According to r²SCAN, LiCu3MnTe4 (space group P-43m) has a nearest neighbours (Mn–Te) of 2.61 Å, a nearest neighbours (Cu–Te) of 2.62 Å and a nearest neighbours (Li–Te) of 2.65 Å.
According to r²SCAN, Li2BiS3 (space group P-1) has an electrons per atom (filled shells, Bi 6s) of 1.9, a band centre from the valence band top (filled shells, Bi 6s) of -10.18 eV, an electrons per atom (filled shells, Bi 6p) of 2.2, an electrons per atom (filled shells, S 3p) of 4.8 and a band centre from the valence band top (filled shells, S 3p) of -2.29 eV.
At the r2SCAN+U level, TlNpCl6 (space group P-31c) shows a sizes of spin moments (with spin-orbit coupling, Np) of 2.07 μB and a net spin moment (with spin-orbit coupling) of 1.90 μB per formula unit.
At the r²SCAN level, NiCu6Ga (space group I4/mmm) shows a resistivity times mean free path along worst axis of 10.0 ×10⁻¹⁶ Ω m².
According to r2SCAN+rVV10, Fe(C4H4N8)(SCN)2·2H2O (space group P-1) has a bulk modulus of 28 GPa.
According to r2SCAN+U, LiUF4 (space group C2/c) has a sizes of spin moments (with spin-orbit coupling, U) of 2.43 μB.
According to r2SCAN+rVV10, Cs2SiAs2 (space group Ibam) has a mean Bader charge (Cs) of 0.73 e, a mean Bader charge (Si) of 1.06 e and a mean Bader charge (As) of -1.26 e.
At the r²SCAN level, La2Pt4CuGa3 (space group P-4m2) shows a volume of 19.1 Å³ per atom.